Task: estimate the r²SCAN result for a (001)-oriented Ca$_{8}$Mg$_{2}$Rh surface [No. 12] (6.7 Å slab).
Answer: surface energy 0.5 J/m2

Task: estimate the MACE-MPA-0 (machine-learned potential) result for the (11-20) surface of Sc4Pt2AuAg [R-3m] (7.0 Å film).
Answer: surface energy 1.0 J/m2

Q: What does HSE give for a (111)-oriented USn$_{3}$ surface [No. 221] (10.5 Å slab) (remark: not the ground state; doubtful: it includes the strain energy of another functional's geometry)?
A: The surface energy is 0.4 J/m2.

Task: estimate the r2SCAN+rVV10 result for a (001)-oriented Co$_{4}$CuSe$_{8}$ surface [No. 216] (9.8 Å slab) (remark: doubtful: it includes the strain energy of another functional's geometry).
Answer: surface energy 0.6 J/m2

Q: What does r²SCAN give for a (001)-oriented Hf$_{2}$Mo$_{2}$C$_{3}$ surface [No. 12] (15.6 Å slab)?
A: The surface energy is 2.4 J/m2.

Task: estimate the r²SCAN result for the (100) surface of Mg5Sb [Cmmm] (4.4 Å film).
Answer: surface energy 0.7 J/m2

Task: estimate the r2SCAN+D4 result for a (100)-oriented Cd$_{2}$HgS$_{2}$Te surface [No. 119] (8.6 Å slab).
Answer: surface energy 0.4 J/m2

Task: estimate the r²SCAN result for a (10-10)-oriented LaCoZn surface [No. 189] (6.1 Å slab).
Answer: surface energy 1.2 J/m2

Task: estimate the r²SCAN result for a (110)-oriented Ca$_{5}$Ag surface [No. 123] (10.7 Å slab).
Answer: surface energy 0.5 J/m2

Q: What does HSE give for a (010)-oriented Bi$_{2}$AsS$_{2}$ surface [No. 12] (8.1 Å slab)?
A: The surface energy is 0.5 J/m2.

Task: estimate the r²SCAN result for a (100)-oriented HfWO$_{4}$ surface [No. 65] (13.5 Å slab).
Answer: surface energy 0.9 J/m2

Task: estimate the vdW-DF2 result for a (100)-oriented ScAgGa surface [No. 71] (4.5 Å slab) (remark: doubtful: it includes the strain energy of another functional's geometry).
Answer: surface energy 0.8 J/m2

Q: What does r²SCAN give for the (010) surface of SrTaF7 [P21/m] (3.6 Å film)?
A: The surface energy is 0.4 J/m2.

Q: What does r²SCAN give for the (010) surface of LaNi2Al5 [Immm] (7.0 Å film)?
A: The surface energy is 1.7 J/m2.

Q: What does r²SCAN give for a (010)-oriented CdZn$_{4}$Se$_{3}$Te$_{2}$ surface [No. 44] (8.4 Å slab) (remark: doubtful: it includes the strain energy of another functional's geometry)?
A: The surface energy is 0.3 J/m2.

Q: What does PET-OMat-S (machine-learned potential) give for the (010) surface of HfPtSi [P21/m] (7.8 Å film)?
A: The surface energy is 2.1 J/m2.

Task: estimate the GGA-PBEsol result for a (010)-oriented Cd$_{3}$Hg$_{2}$S$_{2}$Te$_{3}$ surface [No. 8] (4.4 Å slab).
Answer: surface energy 0.2 J/m2

Q: What does r2SCAN+D3(BJ)-ATM give for the (11-20) surface of BaOsF6 [R-3] (11.2 Å film) (remark: doubtful: it includes the strain energy of another functional's geometry)?
A: The surface energy is 0.3 J/m2.

Q: What does r²SCAN give for a (10-10)-oriented Ba$_{2}$SrS$_{3}$ surface [No. 164] (11.4 Å slab)?
A: The surface energy is 1.0 J/m2.

Task: estimate the EAM (force field) result for a (110)-oriented Fe$_{3}$CoNi surface [No. 99] (6.9 Å slab).
Answer: surface energy 1.7 J/m2

Q: What does PBEsol+D3(BJ) give for the (10-11) surface of Ca4Ga2Al [R-3m] (8.7 Å film) (remark: doubtful: it includes the strain energy of another functional's geometry)?
A: The surface energy is 1.1 J/m2.

Q: What does SevenNet-0 (machine-learned potential) give for a (100)-oriented Au$_{3}$Ag$_{5}$ surface [No. 119] (10.2 Å slab)?
A: The surface energy is 0.9 J/m2.

Q: What does r²SCAN give for a (11-20)-oriented CaSnTeO$_{6}$ surface [No. 149] (10.6 Å slab)?
A: The surface energy is 1.5 J/m2.

Task: estimate the r²SCAN result for a (11-20)-oriented Sr$_{2}$LaRh surface [No. 160] (4.1 Å slab) (remark: doubtful: the cells may differ in a second way, such as a distortion that only some of them made, so their differences needn't come from the stated change).
Answer: surface energy 0.4 J/m2